Al(iPr-amd)(CH3)2 adsorbed on Al-terminated θ-CuAl2(001), iPr-amd: N,N'-diisopropylacetamidinate / rev-vdW-DF2 (remark: this method missed its lab check) / adsorption energy E_ads (negative = bound) -0.99 eV / ΔE_f [Al(s), CH₄(g), NH₃(g), H₂(g) reference] 5.68 eV
ZnEt2 adsorbed on bare monoclinic HfO2(001), molecular adsorption, coverage 0.95 nm⁻² / r2SCAN+rVV10 (remark: not checked against measurements; the surface is metastable, as it has a lower form) / adsorption energy (negative if bound) -1.99 eV
Si(nPr)(OMe)3 adsorbed on amorphous Si3N4 with 4.3 NH2 and 4.3 NH per nm², molecular adsorption, coverage 0.43 nm⁻² / RPBE-D3//r2SCAN+rVV10 (remark: not checked against measurements; one small patch, and a learned potential made the glass; the surface is metastable, as it has a lower form) / adsorption energy (negative if bound) -0.91 eV
N₂H₄ adsorbed on Ru(0001) with an Cl precoverage of 6.9 nm⁻², supercell area of 1.02 nm² / optB88-vdW//rev-vdW-DF2 (remark: the same calculation in rev-vdW-DF2 missed its lab check on clean surfaces) / adsorption energy E_ads (negative = bound) -1.76 eV / adsorption energy relative to that on the clean surface (positive = destabilized) -0.09 eV
HfCp2Me2 adsorbed on hydroxylated α-Al2O3(0001), with 15.3 bridging OH per nm², molecular adsorption, coverage 0.73 nm⁻² / ωB97M-V//r2SCAN+rVV10 (remark: not checked against measurements) / adsorption energy (negative if bound) -1.00 eV
SiBr2Cl2 adsorbed on Si-terminated hexagonal MoSi2(10-11) / optB88-vdW//rev-vdW-DF2 (remark: the same calculation in rev-vdW-DF2 missed its lab check) / adsorption energy E_ads (negative = bound) -0.62 eV / energy of formation from HCl(g), SiH₄(g), HBr(g) and H₂(g) -3.78 eV
AlMe3 adsorbed on Si(111), with one CH3 on each top Si atom, molecular adsorption, coverage 0.87 nm⁻² / HSE06-D3//r2SCAN+rVV10 (remark: not checked against measurements; counts from the monomer, though the vapour can be largely dimers) / adsorption energy (negative if bound) -0.49 eV
SiH₄ adsorbate on a bare β-Ga₂O₃(010) slab, molecular adsorption, coverage 0.73 nm⁻² / ωB97M-V//r2SCAN+rVV10 (remark: not checked against measurements; partly dissociated, with a bond stretched by over 18%; the surface is metastable, as it has a lower form; at best metastable, as a reacted form is lower in r2SCAN+rVV10) / adsorption energy (negative if bound) -1.42 eV
Mo(CO)6 adsorbed on amorphous SiO2 with 4.1 OH per nm², coverage 0.69 per nm², intact / ωB97M-V//r2SCAN+rVV10 (remark: the same calculation in r2SCAN+rVV10 missed its lab check; one small patch, and a learned potential made the glass; the surface is metastable, as it has a lower form) / adsorption energy (negative if bound) -0.78 eV
aniline adsorbed on hydroxylated anatase TiO2(001), with 4.7 terminal OH per nm², molecular adsorption, coverage 0.78 nm⁻² / rev-vdW-DF2//r2SCAN+rVV10 (remark: not checked against measurements; the real surface's reconstruction is left out) / adsorption energy (negative if bound) -0.88 eV
EtSH adsorbed on hydroxylated wurtzite ZnO(0001), with 5.6 bridging OH per nm², molecular adsorption, coverage 0.92 nm⁻² / RPBE-D3//r2SCAN+rVV10 (remark: not checked against measurements; the slab has an unscreened polarization field; at best metastable, as a reacted form is lower in r2SCAN+rVV10; a bond of the surface opens) / adsorption energy (negative if bound) -0.92 eV
Mo((CH3)3CN)2(N(CH3)2)2 adsorbed on Mo(110) precovered with 4.6 CN per nm², 1.75 nm² cell / optB88-vdW//rev-vdW-DF2 (remark: the same calculation in rev-vdW-DF2 missed its lab check on clean surfaces; the surface itself rearranges; the layer rearranges into a higher form than its reference, and a lower one may exist) / adsorption energy E_ads (negative = bound) -2.34 eV / adsorption energy relative to that on the clean surface (positive = destabilized) 2.34 eV
SiCl(CH₃)₃ on the (111) surface of iridium / RPBE//rev-vdW-DF2 (remark: the same calculation in rev-vdW-DF2 missed its lab check) / adsorption energy E_ads (negative = bound) 0.38 eV / energy of formation from CH₄(g), SiH₄(g), HCl(g) and H₂(g) 0.47 eV
Al(Me-amd)Cl₂ adsorbed on Al/Ni-terminated NiAl(110), Me-amd: N,N'-dimethylacetamidinate / r2SCAN+rVV10//rev-vdW-DF2 (remark: the same calculation in rev-vdW-DF2 missed its lab check) / adsorption energy E_ads (negative = bound) -1.66 eV / formation energy E_f with respect to solid aluminum and gaseous CH₄, NH₃, HCl and H₂ -0.26 eV
RhCl(PF3)2 adsorbed on Rh(111) precovered with 3.8 NH per nm², 1.57 nm² cell / r2SCAN+rVV10//rev-vdW-DF2 (remark: the same calculation in rev-vdW-DF2 missed its lab check on clean surfaces; it may split as it lands; the slab's lower magnetic state isn't used) / adsorption energy E_ads (negative = bound) -3.66 eV / adsorption energy relative to that on the clean surface (positive = destabilized) 0.21 eV
SiFI₃ adsorbed on the Si-terminated TaSi₂(101̄2) surface / RPBE//rev-vdW-DF2 (remark: the same calculation in rev-vdW-DF2 missed its lab check) / adsorption energy E_ads (negative = bound) 0.31 eV / energy of formation from HF(g), SiH₄(g), HI(g) and H₂(g) -2.50 eV